Simulation summary

diamond-cubic germanium, Pt_Ge defect, spin-1/2 defect with charge +1, symmetry close to C3v, in the experimental host lattice
functional: PBEsol on HSE06 geometries
remark: sensitive to the k-mesh
summed spin population Σρ(Ge): 0.80 electrons
summed spin population Σρ(Pt): 0.20 electrons

zinc-blende Si0.5Ge0.5, Mn_i defect, quasi-Td defect in the ordered alloy, charge q = +2, spin state S = 5/2
functional: r2SCAN on HSE06 geometries
summed spin population Σρ(Ge): 0.56 electrons
summed spin population Σρ(Mn): 3.98 electrons
summed spin population Σρ(Si): 0.46 electrons

rutile GeO2 (space group P42/mnm), Tc on Ge's site, charge +1, spin 1, about C2h symmetry
functional: PBEsol on HSE06 geometries
remark: the ground state is unsure
summed spin population Σρ(Ge): 0.08 electrons
summed spin population Σρ(O): 0.50 electrons
summed spin population Σρ(Tc): 1.43 electrons